scalar-relativistic CCSD(T) gives the F + S system (two neutral atoms in free space) (lowest electronic state found, head-on collision, by centre-of-mass energy) (remark: not checked against measurements) an internuclear separation at closest approach for E = 1 eV of 1.231 angstrom, an internuclear separation at closest approach for E = 3 eV of 1.183 angstrom, an internuclear separation at closest approach for E = 10 eV of 1.078 angstrom, an internuclear separation at closest approach for E = 30 eV of 0.934 angstrom, an internuclear separation at closest approach for E = 100 eV of 0.746 angstrom and an internuclear separation at closest approach for E = 300 eV of 0.555 angstrom. r2SCAN+rVV10 gives a gain peak (mostly the bend of NH bonded to two Si; the 2nd highest in wavenumber of 3 such) in the infrared difference spectrum (after less before, reacting groups only, field normal to the surface, 20 cm-1 line width) of the step N-H* + SiH2I2 → N-SiH2I* + HI on β-Si3N4(0001) covered with NH2 (6.0 nm⁻²) and NH (6.0 nm⁻²) (1.5 nm² cell) (remark: such values missed their lab check in r2SCAN+rVV10; the product may have lower forms) a harmonic frequency ω of 1205 1/cm.